- NaAgCl2 (R3m): DFT-PBEsol elastic modulus C$_{33}$ 30.67 GPa, elastic modulus C$_{44}$ 1.91 GPa, ν$_H$ 0.448, aggregate compressional wave velocity V$_P$ 3.109 km/s, transverse acoustic velocity v$_T$ in polycrystalline form 0.951 km/s, Debye characteristic temperature from elastic data 107.3 K
- tetragonal Li$_2$LuInO$_4$ (lithium lutetium indium oxide) (I-4m2): DFT-r2SCAN elastic modulus C$_{33}$ 75.03 GPa, elastic modulus C$_{44}$ 74.70 GPa